Simulation summary

The point defect H_i in SnZnF6 [R-3] (at the defect's most favorable μ limit) was studied in r2SCAN with HSE06 band edges, where its formation energy with Fermi level in mid gap equals -0.03 eV.
The (001) surface of La2CuScTe5 [Cmc21] (ending in half a plane of La over Te, from the bulk band edges) was studied in r2SCAN+rVV10, where its electron affinity equals 3.69 eV.
A neutral S vacancy in PbNb3S6 [P63/mcm] (S-rich) was studied in r2SCAN meta-GGA, where its defect formation energy equals 3.57 eV.
The point defect Al_Ti in ordered Hf0.75Ti0.25O2 [P-1] was studied in DD-RSH-CAM, where its zero phonon line (electron capture at charge 0) equals 4.11 eV, its relaxation energy (electron capture at charge 0) equals 1.46 eV, its mean phonon energy (electron capture at charge 0) equals 52 meV, its lower bound on the Huang Rhys factor (electron capture at charge 0) equals 27.9, its classical barrier to nonradiative capture (electron capture at charge 0) equals 1.20 eV and its emission peak if radiative (electron capture at charge 0) equals 2.65 eV.
Within HSE06 hybrid DFT, GaScZn3BaO7(10-10) [P63mc] (outermost layer 2 O, subsurface BaZnScO, from the bulk band edges) is found to have an ionization energy of 6.45 eV.
CrTeCl [P3m1] was studied in r2SCAN+rVV10, where its volume equals 24.5 Å³/atom.
Within r2SCAN meta-GGA, Sn3Zr5Si(10-10) [P63/mcm] (outermost layer Sn, subsurface Zr) is found to have an outer atoms move out from slab middle (Sn) of 0.03 Å.
GeTaSe4 [C2/m] was studied in r2SCAN+rVV10, where its states at Fermi level with spin-orbit coupling equals 0.34 per eV per atom.